At the PET-MAD-S 1.6 (machine-learned potential) level, Sc₅BiTe₄ in Immm (remark: without LO-TO splitting) shows an ω_max(Γ) of 212 cm⁻¹.
At the DFT (LDA) level, CuAlF₄ in P4̄3m (remark: without LO-TO splitting) shows an ω_max(Γ) of 790 cm⁻¹.
At the DFT-HSE06 level, MgYRh₂Ga₂ in P3̄m1 (remark: without LO-TO splitting) shows an ω_max(Γ) of 307 cm⁻¹.
At the MACE-MPA-0 (machine-learned potential) level, Ta4Ni3 in P6/mmm (remark: without LO-TO splitting) shows an ω_max(Γ) of 288 cm⁻¹.